amorphous SiO2 with 4.1 OH per nm², C atom (in C12H33HfN4; bonded to 3 H and N; C-N 1.44 Å; one of 3 alike) of reacted Hf(NEtMe)4 (turned into C12H33HfN4 (with H from the slab, on O)), coverage 0.69 per nm² by PBEsol ΔSCF on r2SCAN+rVV10 geometries (remark: not checked against measurements; one small patch, and a learned potential made the glass; the surface is metastable, as it has a lower form; other products may be lower) => carbon 1s core-level shift (CLS) from the C site with 3 H and one N as nearest neighbours in an isolated Hf(NEtMe)4 molecule -0.91 eV
0.25 ML O(hcp)/Ru(0001)-(2×2), C atom (bonded to F and 2 C, and to Ru of the surface; one of 2 alike) of intact adsorbed hexafluorobutadiene, coverage 0.99 per nm² by RPBE ΔSCF on r2SCAN+rVV10 geometries (remark: not checked against measurements; at best metastable, as a reacted form is lower; a bond of the surface opens) => core-level C 1s binding-energy shift (relative to C bonded to 2 C and F in gaseous C4F6, after adding the adsorbate-free surface's work function) -2.83 eV